First-principles data

HSE06+rVV10 on r2SCAN+rVV10 geometries predicts that one iron atom on an unsupported, defect-free monolayer of 1H-WS2 (remark: not checked against measurements) has a barrier to pass through the sheet from where it lands of 2.62 eV. r²SCAN gives wurtzite AlN with Mg on 16.7% of the cation sites and Ti on 16.7% of the cation sites ((0001) film at +3% biaxial strain, one quasi-random Al32Mg8Ti8N48 cell, single domain) (remark: the same calculation in r2SCAN+rVV10 missed its lab check; functionals disagree widely) a piezoelectric constant d33,f of a clamped film (along its normal) of 18.48 pm/V. ωB97M-V/SMD//B3LYP-D4 predicts that aqueous-phase Si–O bond cleavage by H2O in a Si(CH3)(OH)2-OSi(OH)3 cluster model of low-k organosilicate glass (+3 explicit H2O, pure H2O, associative) (remark: this method missed its lab check; in ωB97M-V/SMD it lies below a neighboring minimum, so is no barrier from that side) has a Gibbs energy of the first transition state relative to the separated reactants (Si-O forms and 2 H transfers, 25 °C) of 101.6 kJ/mol and a Gibbs energy of the second transition state relative to the separated reactants (Si-O breaks and H transfer, 25 °C) of 101.4 kJ/mol. RPBE//rev-vdW-DF2 gives the reaction Al(MeCp)Cl* → Al(MeCp)* + Cl* on Al/Sc-terminated Al3Sc(111) (remark: this method puts whole depositions too far uphill) a reaction energy (each species adsorbed separately) of -0.40 eV. HSE predicts that LuCuAs2 (P4/nmm) (r2SCAN-optimized geometry) has a ballistic conductance per area (across the (001) plane) of 0.0735 ×10¹⁵ S/m², a ballistic conductance per area (across the (100) plane) of 0.505 ×10¹⁵ S/m², a ballistic conductance per area (across the (110) plane) of 0.434 ×10¹⁵ S/m², a ballistic conductance per area (across the (101) plane) of 0.470 ×10¹⁵ S/m² and a ballistic conductance per area (across the (111) plane) of 0.419 ×10¹⁵ S/m². rev-vdW-DF2//r2SCAN+rVV10 predicts that the removal of one surface atom as CuF(g) on bare Cu(111) following fluorine adsorption, 9.1 × 10¹⁴ cm⁻² F added (A = 0.66 nm² per surface cell) (remark: not checked against measurements; an upper bound) has a removal energy (at the easiest site found, with any ligands taken from the surface) of 3.18 eV. rev-vdW-DF2 predicts that CCHCHC adsorbed on Si/Ti-terminated C54-TiSi2(131) (axes a < b < c) (remark: this method missed its lab check) has a formation energy (against CH4(g) and H2(g)) of 4.26 eV. rev-vdW-DF2 gives the reaction SiHCl2* → SiHCl* + Cl* on Si-terminated CoSi2(111) a Cl-Si distance in the transition state (breaking bond) of 2.71 Å, a magnitude of the transition state's imaginary frequency (rigid slab) of 71 cm-1, a net Bader charge on the adsorbate in the transition state of -0.41 e and a zero-point correction to the forward barrier of -0.02 eV. B3LYP-D4/C-PCM with no outer waters gives the [TaF5(OH)]⁻ anion in water (octahedrally coordinated, singlet spin state) a highest harmonic wavenumber of 3887 cm-1. r2SCAN-D4//ωB97X-D3(BJ) gives the gas-phase ligand exchange MoBr4 + AlH3 → MoHBr3 + AlH2Br (remark: not checked against measurements; the saddle lies below the separated products; part of the path wasn't followed, so the barrier may be higher) a transition-state enthalpy at 298 K (relative to the separated reactants, triplet path) of -53.4 kJ/mol. LAK on r2SCAN geometries predicts that an H atom (neighbours Ga at 1.60 Å (which has 3 O), Ga at 2.20 Å (3 O), In at 2.23 Å (4 O); nearest O at 2.65 and 2.69 Å) at an O vacancy holding one H (charge 0; as H on metal; the missing O was bonded to 1 In, 2 Ga and 1 Zn; nearest metals Ga at 1.7 Å, In at 1.8 Å, Ga at 2.1 Å, Zn at 2.6 Å and Zn at 3.6 Å) in amorphous In-Ga-Zn oxide (In:Ga:Zn = 1:2:1) (remark: a learned potential made the glass; this form is never the stable one in HSE06) has a net s spin on the atom (in its PAW sphere) of 0.027 electrons. r2SCAN + Boltzmann transport with a constant mean free path predicts that Rh7B3 (P63mc) (r2SCAN structure) (remark: not checked against measurements) has a transverse orbital magnetoresistance Δρ/ρ (averaged over three axes, with field times mean free path at 100 T nm) of 3.8 %, a transverse orbital magnetoresistance Δρ/ρ (averaged over three axes, with field times mean free path at 1000 T nm) of 60 %, a longitudinal orbital magnetoresistance Δρ/ρ (averaged over three axes, with field times mean free path at 100 T nm) of 1.0 % and a longitudinal orbital magnetoresistance Δρ/ρ (averaged over three axes, with field times mean free path at 1000 T nm) of 13 %.